DFT results

[rev-vdW-DF2//r2SCAN+rVV10] amorphous Al2O3 with 7.2 OH per nm², reaction MoCl5 → MoCl4* + Cl* at a full inhibitor layer of 1,2,4-triazole (bound by triazole + OH* → C2H2N3* + H2O; 2.7 per nm²), 1.11 nm² cell (remark: not checked against measurements; one patch of a glass that a learned potential made; the slab has a lower form): reaction energy from the separated reactants to the adsorbed products = -1.46 eV
[DFT (r2SCAN)] amorphous InGaZnO4, O atom (bonded to 1 Ga and 2 Zn; 3.12 Å from the defect) at an O vacancy (charge 0; the missing O was bonded to 1 Ga and 2 Zn; nearest metals Zn at 1.6 Å, Ga at 1.7 Å, Zn at 1.8 Å, Zn at 2.7 Å and Zn at 3.3 Å) (remark: such values missed their lab check; a learned potential made the glass): ¹⁷O quadrupolar coupling constant C_Q = 4.68 MHz, EFG asymmetry parameter η = 0.54
[RPBE on rescaled r2SCAN geometries] NiSi (Pnma), free-standing (001) slab, 3.06 nm thick,, 44 atomic planes, Si termination top and bottom, bulk-truncated d12(Si–Ni) = 0.59 Å, 300 K, I ∥ [010] (remark: not checked against measurements; a slightly lower magnetic state may exist): ballistic-limit G/W (chemical potential shift Δμ = -0.2 eV) = 18.8 G₀/nm, ballistic-limit G/W (chemical potential shift Δμ = -0.1 eV) = 19.8 G₀/nm, ballistic-limit G/W (chemical potential shift Δμ = +0.1 eV) = 20.3 G₀/nm, ballistic-limit G/W (chemical potential shift Δμ = +0.2 eV) = 20.5 G₀/nm
[hybrid DFT (HSE06)] Ti-doped monoclinic HfO2 (P21/c) with 6.25% of cation sites substituted, fully relaxed, single Hf30Ti2O64 SQS (remark: not checked against measurements): orientationally averaged ε∞ = 4.36
[r2SCAN+rVV10] 5-atom Ag cluster on the TiN(111) surface terminated with a monolayer of NH substituting for the next N layer, lowest in energy among the heaped or upright isomers (remark: an idealized termination): shortest Ag-Ag distance in the cluster = 2.60 angstrom, d_min to surface H = 2.31 angstrom, overall charge state of the cluster from Bader charge analysis = 0.44 e, net spin magnetization of the cluster by Hirshfeld partitioning = 0.0 μ_B, cluster–support adhesion energy, E_adh (gas-phase cluster fixed in the adsorbed geometry as reference, positive for binding) = 2.21 eV
[rev-vdW-DF2 on r2SCAN+rVV10 geometries] one Li atom on free-standing monolayer 1H-WS2 with two neighbouring empty S columns (remark: not checked against measurements; the top is a crossing of two electronic states): energy barrier for passing through the monolayer from the landing site = 3.25 eV
[optB88-vdW//rev-vdW-DF2] loss of one H atom from adsorbed SiHF3 to the surface, forming SiF3* and H*, on Si-terminated Mo5Si3(110) (remark: not checked against measurements): reaction energy with each species adsorbed separately = -1.01 eV
[r2SCAN+rVV10] a-Si:H with 10 at.% H (H12Si108 model), one CH4 molecule, at one cell's bottleneck, in a ring of 11 Si atoms, centred 0.84 Å from the nearest atom of the undisturbed glass, closest contact H to H 1.86 Å, at the transition state (remark: a learned potential made the glass): rigid-host harmonic ω_max of the guest = 3200 cm^-1, ω_harm of the guest (2nd highest mode, fixed host) = 3150 cm^-1, 3rd highest harmonic vibrational wavenumber of the guest in the rigid glass = 3140 cm^-1, 4th highest guest harmonic frequency in the frozen-host approximation = 3010 cm^-1, 5th highest guest harmonic frequency in the frozen-host approximation = 1510 cm^-1, 6th highest guest harmonic frequency in the frozen-host approximation = 1480 cm^-1
[r2SCAN+rVV10] MnCl2(10-14), reaction Mn* + 2 Cl* + 2 Hhfac(g) → Mn vacancy + Mn(hfac)2(g) + 2 HCl(g) at a top Mn atom (originally bonded to 5 Cl), 1.58 nm² cell (remark: this method missed its lab check on which materials etch): total reaction energy per atom removed = 2.35 eV
[r2SCAN+rVV10] tetragonal P4mm PbZr0.5Ti0.5O3(001) ferroelectric capacitor with Cu(001) electrodes under short-circuit boundary conditions, 17 cation planes thick, ending in (Zr,Ti)O2, ordered alloy, fcc Cu strained to fit the film, abrupt single-domain model (remark: not checked against measurements): out-of-plane polarization of the mid-film structure, evaluated at zero field = 77.8 μC cm⁻², electric flux density at the center of the film = 76.0 μC cm⁻², out-of-plane lattice strain in the center of the film relative to bulk under the same in-plane strain = -0.5 %, mean out-of-plane polar cation–anion displacement δz in the bulk crystal = 0.42 angstrom
[DFT (r2SCAN)] Ti segregated at the Σ5 (310)[001] symmetric tilt grain boundary in fcc Cu, X_Cu substitutional at the GB, distance to GB plane 1.6 Å, one X atom per 0.81 nm² (remark: this method missed its lab check): impurity segregation energy with respect to the substitutional position in bulk Cu (negative = attractive) = -0.23 eV
[rev-vdW-DF2//r2SCAN+rVV10] 3-hexyne adsorbed on dried amorphous SiO2, with strained, exposed Si and 1.4 free OH per nm², coverage 0.69 per nm², reacted: 1 of its C on 1 Si, 1 of its C on 1 O, inserted into a surface bond, and in the surface 1 Si-O bond opened (remark: the same calculation in r2SCAN+rVV10 missed its lab check; one small patch, and a learned potential made the glass; the surface is metastable, as it has a lower form; other products may be lower): energy change on reactive adsorption of the gas-phase molecule (negative if exothermic) = -1.89 eV
[DFT (r2SCAN)] interstitial B at the coincidence interface of B20 CoSi(001) with O-terminated α-quartz SiO2(0001), lowest-energy interstitial site, 1 solute per 1.54 nm², 8:7 surface-cell coincidence, twist 0°, SiO2 strain 2.9% and 1.8% (remark: not checked against measurements; an idealized interface, with no sites tried inside the SiO2; the partner has distorted; the host has moments that may be an artifact; the interface was relaxed in a higher electronic state): ΔE_seg (bulk interstitial reference in CoSi, negative = segregation favored) = -3.30 eV
[r2SCAN+rVV10] clean AlN(10-10) surface, reaction Ga(C2H5)3(g) → Ga(C2H5)2* + C2H5* (dissociative adsorption; Ga(C2H5)2 goes to the N atom and C2H5 to the Al atom) at two bonded surface atoms (bare Al and bare N), 1.23 nm² supercell: r(Ga-N), bond formed, in the product geometry = 1.91 angstrom, r(C-Al), bond formed, in the product geometry = 2.02 angstrom
[B2GP-PLYP-D3(BJ)//ωB97X-D3(BJ)] the gas-phase dissociation SeHF → SeF + H (remark: not checked against measurements): bond dissociation energy D_0 = 2.96 eV
[rev-vdW-DF2//r2SCAN+rVV10] Ru(acac)3 adsorbed on β-Si3N4(0001) with 6.0 F and 6.0 NH per nm², not dissociated, surface concentration 0.67E14 cm-2 (remark: not checked against measurements): ΔE_ads (negative means binding) = -0.53 eV
[r2SCAN-D4//ωB97X-D3(BJ)] the gas-phase dissociative electron attachment e⁻ + Ir(acac)(chd) → Ir(chd)⁻ + acac, acac: acetylacetonato, chd: 1,3-cyclohexadiene (remark: not checked against measurements): minimum energy thermochemically required for the reaction at 0 K = 4.43 eV
[PBE0-D3(BJ)] gaseous V(NtBu)Me3: interatomic distance between the central vanadium atom and the nitrogen atom of the ligand = 1.603 angstrom, interatomic distance between the central vanadium atom and the carbon atom of the ligand = 2.014 angstrom, intrinsic atomic orbital charge on the central V = 1.24 e, Bader charge of the central V atom = 1.85 e
[r2SCAN+rVV10] OH-covered wurtzite ZnO(0001) with 5.6 bridging OH groups per nm², reaction O-H* + AlCl3 → O-AlCl2* + HCl (first ligand exchange), 1.08 nm² supercell (remark: not checked against measurements; the polar slab has an unscreened field): ΔE_rxn from the separated reactants to the separated products = -2.20 eV, E(separated products, best site found) − E(separated reactants) = -2.29 eV, reaction energy ΔE, separated reactants → adsorbed products (before desorption) = -2.67 eV, E_des (product) = 0.48 eV
[HSE06 on r2SCAN+rVV10 geometries] ZrO2 in the polar orthorhombic Pca2_1 structure with La replacing 6.25% of the cations and O vacancies on 1.56% (compensating) and 1.56% (uncompensated) of the O sites, fully relaxed, single Zr30La2O62 SQS (remark: not checked against measurements): calculated energy band gap (counting any defect levels) = 1.1 eV
[HSE06 ΔSCF on r2SCAN+rVV10 geometries] hydroxylated m-HfO2(001) at a bridging OH coverage of 7.6 nm⁻², C atom (in C2H3O2; bonded to 2 O and C) of reacted acetic acid (split into C2H3O2 (on Hf) and H (on O)), at a coverage of 0.95/nm² (remark: its lab check passed, but had no case like this; other products may be lower; less sure, as electrons probably drifted into a level that the hole pulls down): C 1s XPS binding energy referred to the vacuum level of the surface before adsorption and calibrated to a single measured peak = 293.88 eV
[r2SCAN+rVV10] CO2 adsorbed on clean Ge(100)-(2×2), primitive cell, buckled dimers, not dissociated, surface concentration 0.78E14 cm-2 (remark: this method missed its lab check): ΔE_ads (negative means binding) = -0.28 eV
[optB88-vdW//rev-vdW-DF2] Al(CH3)3 adsorbed on Al-terminated θ-CuAl2(001) precovered with 1.6 dmap per nm², 1.83 nm² cell, dmap: 1-dimethylamino-2-propoxide (remark: the same calculation in rev-vdW-DF2 missed its lab check on clean surfaces): binding energy to the surface (negative if bound) = -1.13 eV
[r2SCAN on r2SCAN+rVV10 geometries] a-ZrO2, reaction Zr-O + NH3 → Zr-NH2 + H-O of one molecule with one Zr-O bond, at one 2.18 Å bond picked for a low product, with the attacked Zr bonded to 6 O, and the leaving O to 4 Zr at angles of 100°, 103° and 106° to the bond (remark: barely checked against measurements; a learned potential made the glass; other bonds change too; probably about 0.2 eV too low, to judge by coupled cluster on molecules; the search is unsure in glasses with a metal; the attacked bond doesn't fully break): ETS (vs. free gas + empty glass) = 1.98 eV, activation energy relative to the molecule's lowest-energy state next to the bond = 1.75 eV